amorphous GaZnO_x (Ga/Zn = 1/5), H on metal at an O vacancy holding two H (charge 0) / LAK on r2SCAN geometries (remark: such values missed their lab check, which had only other elements; a learned potential made the glass; most sites include a lasting rearrangement of the glass) / ²H quadrupole coupling constant magnitude C_Q averaged over the 4 sites where the ²H bonds to 3 Zn: 0.049 MHz
amorphous In-Ga-Zn-O (In:Ga:Zn = 1:3:2), hydroxyl's H at interstitial H (charge -1; with two electrons trapped on metals) / HSE06 on r2SCAN geometries (remark: such values missed their lab check, which had only other elements; a learned potential made the glass; some sites may ionize in a larger cell; some sites include a lasting rearrangement of the glass; most sites are probably less stable than at charge +1) / mean magnitude of the ²H quadrupolar coupling constant C_Q over 33 sites: 0.251 MHz / minimum magnitude of the ²H quadrupolar coupling constant C_Q over 33 sites: 0.105 MHz / ²H C_Q magnitude (max. of 33 sites): 0.303 MHz / 1σ spread in the magnitude of C_Q(²H) across 33 sites: 0.048 MHz / ²H nuclear quadrupole coupling constant C_Q for H on O coordinated to 1 Ga and 1 Zn (mean absolute value, 8 sites): 0.271 MHz / size of the quadrupole coupling C_Q of ²H (mean over the 7 sites where its O is bonded to 1 In, 1 Ga and 1 Zn): 0.242 MHz
amorphous InGaO_x (In/Ga = 3/1), H on metal at an O vacancy holding one H (charge -1; with two electrons trapped on metals) / HSE06 on r2SCAN geometries (remark: such values missed their lab check, which had only other elements; a learned potential made the glass; most sites may ionize in a larger cell; some sites aren't minima in HSE06; some sites include a lasting rearrangement of the glass; most sites are probably less stable than at charge +1) / average absolute quadrupolar coupling constant C_Q of H-2, 7 sites bonded to 1 In and 1 Ga: 0.074 MHz
amorphous In-Ga-Zn-O (In:Ga:Zn = 4:2:3), H on metal at an O vacancy holding one H (charge -1; with two electrons trapped on metals) / LAK on r2SCAN geometries (remark: such values missed their lab check, which had only other elements; a learned potential made the glass; most sites may ionize in a larger cell; some sites include a lasting rearrangement of the glass; most sites are probably less stable than at charge +1) / mean magnitude of the ²H quadrupolar coupling constant C_Q over 23 sites: 0.061 MHz / minimum magnitude of the ²H quadrupolar coupling constant C_Q over 23 sites: 0.027 MHz / ²H C_Q magnitude (max. of 23 sites): 0.091 MHz / 1σ spread in the magnitude of C_Q(²H) across 23 sites: 0.017 MHz / ²H quadrupole coupling constant magnitude C_Q averaged over the 3 sites where the ²H bonds to 1 Ga: 0.080 MHz / average absolute quadrupolar coupling constant C_Q of H-2, 5 sites bonded to 1 Ga and 1 Zn: 0.066 MHz
amorphous In-Ga-Zn oxide (In:Ga:Zn = 10:1:1), H on metal at an O vacancy holding one H (charge +1) / LAK on r2SCAN geometries (remark: such values missed their lab check, which had only other elements; a learned potential made the glass; some sites aren't minima in HSE06) / mean magnitude of the ²H quadrupolar coupling constant C_Q over 21 sites: 0.054 MHz / minimum magnitude of the ²H quadrupolar coupling constant C_Q over 21 sites: 0.025 MHz / ²H C_Q magnitude (max. of 21 sites): 0.069 MHz / 1σ spread in the magnitude of C_Q(²H) across 21 sites: 0.013 MHz / ²H quadrupole coupling constant magnitude C_Q averaged over the 13 sites where the ²H bonds to 2 In: 0.053 MHz / average absolute quadrupolar coupling constant C_Q of H-2, 4 sites bonded to 1 In and 1 Ga: 0.065 MHz
amorphous In-Ga-Zn oxide (In:Ga:Zn = 4:1:1), hydroxyl's H at an O vacancy holding two H (charge +2) / r2SCAN (remark: such values missed their lab check, which had only other elements; a learned potential made the glass; some sites aren't minima in HSE06; some sites include a lasting rearrangement of the glass) / mean magnitude of the ²H quadrupolar coupling constant C_Q over 7 sites: 0.234 MHz / minimum magnitude of the ²H quadrupolar coupling constant C_Q over 7 sites: 0.165 MHz / ²H C_Q magnitude (max. of 7 sites): 0.300 MHz / 1σ spread in the magnitude of C_Q(²H) across 7 sites: 0.051 MHz
amorphous GaZnO_x (Ga/Zn = 1/2), H on metal at an O vacancy holding two H (charge 0) / LAK on r2SCAN geometries (remark: such values missed their lab check, which had only other elements; a learned potential made the glass; some sites include a lasting rearrangement of the glass) / mean magnitude of the ²H quadrupolar coupling constant C_Q over 14 sites: 0.068 MHz / minimum magnitude of the ²H quadrupolar coupling constant C_Q over 14 sites: 0.043 MHz / ²H C_Q magnitude (max. of 14 sites): 0.103 MHz / 1σ spread in the magnitude of C_Q(²H) across 14 sites: 0.018 MHz / average absolute quadrupolar coupling constant C_Q of H-2, 6 sites bonded to 1 Ga and 1 Zn: 0.080 MHz / ²H quadrupole coupling constant magnitude C_Q averaged over the 5 sites where the ²H bonds to 2 Zn: 0.053 MHz
amorphous In-Ga-Zn-O (In:Ga:Zn = 3:2:1), H on metal at an O vacancy holding two H (charge +2) / HSE06 on r2SCAN geometries (remark: such values missed their lab check, which had only other elements; a learned potential made the glass) / mean magnitude of the ²H quadrupolar coupling constant C_Q over 8 sites: 0.065 MHz / minimum magnitude of the ²H quadrupolar coupling constant C_Q over 8 sites: 0.021 MHz / ²H C_Q magnitude (max. of 8 sites): 0.090 MHz / 1σ spread in the magnitude of C_Q(²H) across 8 sites: 0.021 MHz
amorphous In-Ga-Zn-O (In:Ga:Zn = 2:3:1), H on metal at interstitial H (charge -1) / LAK on r2SCAN geometries (remark: such values missed their lab check, which had only other elements; a learned potential made the glass; some sites aren't minima in HSE06; some sites include a lasting rearrangement of the glass; most sites probably have a lower form) / mean magnitude of the ²H quadrupolar coupling constant C_Q over 32 sites: 0.064 MHz / minimum magnitude of the ²H quadrupolar coupling constant C_Q over 32 sites: 0.029 MHz / ²H C_Q magnitude (max. of 32 sites): 0.100 MHz / 1σ spread in the magnitude of C_Q(²H) across 32 sites: 0.019 MHz / ²H quadrupole coupling constant magnitude C_Q averaged over the 3 sites where the ²H bonds to 1 Ga: 0.083 MHz / average absolute quadrupolar coupling constant C_Q of H-2, 5 sites bonded to 1 Ga and 1 Zn: 0.077 MHz
amorphous GaZnO_x (Ga/Zn = 1/1), H on metal at an O vacancy holding two H (charge +2) / HSE06 on r2SCAN geometries (remark: such values missed their lab check, which had only other elements; a learned potential made the glass; some sites include a lasting rearrangement of the glass) / mean magnitude of the ²H quadrupolar coupling constant C_Q over 8 sites: 0.077 MHz / minimum magnitude of the ²H quadrupolar coupling constant C_Q over 8 sites: 0.057 MHz / ²H C_Q magnitude (max. of 8 sites): 0.113 MHz / 1σ spread in the magnitude of C_Q(²H) across 8 sites: 0.016 MHz